{"formula": "KMnF4", "sg": "C2/c", "case": "element: K", "xc": "r2SCAN+U", "hull distance of the fully K-depleted structure [meV per atom]": 54}